Q: What does r2SCAN meta-GGA give for the polar Pca2₁ phase of Hf$_{0.5}$Zr$_{0.5}$O$_{2}$ with 3.12 cat.% Zn and compensating vacancies on 1.56% of O sites (polar-phase (001) in-plane lattice, ε$_{∥}$ = -2%, this phase in its lowest-energy epitaxial orientation, single quasirandom Zr$_{16}$Hf$_{15}$ZnO$_{63}$ supercell) (remark: not checked against measurements)?
A: The shortest pseudocubic lattice parameter is 4.948 Å, the intermediate pseudocubic lattice parameter is 5.155 Å and the maximum pseudocubic lattice parameter is 5.281 Å.

Q: What does B2GP-PLYP-D3(BJ)//ωB97X-D3(BJ) give for the gas-phase dissociative electron attachment e⁻ + CoCp(C2Me2)(CO) → CoCp(CO)⁻ + MeC≡CMe (C2Me2: 2-butyne) (remark: not checked against measurements; the double hybrid and the other functionals disagree)?
A: The 0 K thermochemical limit for the reaction is 1.50 eV.